Simulation summary

Cd3O2S (Cc, no. 9), missing Cd atom (VCd), site 4a at 0.06 0.23 0.51 by r2SCAN with HSE06 band edges (remark: further charges may be stable) -> trap level E_t − E_v (3+/4+) 0.93 eV, trap depth E_c − E_t (3+/4+) 0.21 eV, trap level E_t − E_v (2+/3+) 1.02 eV, trap depth E_c − E_t (2+/3+) 0.12 eV, trap level E_t − E_v (+/2+) 1.09 eV, trap depth E_c − E_t (+/2+) 0.05 eV
RbAg3Te2(111) surface (C2/m, no. 12), outermost layer Ag, subsurface Te by r2SCAN+rVV10 -> isotropic part of the surface stress tensor (positive for tension) 0.2 N/m
Fe6GaSi (P4/mmm, no. 123), neutral missing Si atom (VSi), Si-rich by r2SCAN meta-GGA (remark: ends as Fe on Si's site beside a vacancy of Fe) -> defect formation energy 2.00 eV
hafnium trisulfide (P21/m, no. 11), missing Hf atom (VHf) by r2SCAN+rVV10 with HSE06 band edges -> trap level E_t − E_v (2-/-) 1.33 eV, trap depth E_c − E_t (2-/-) 0.64 eV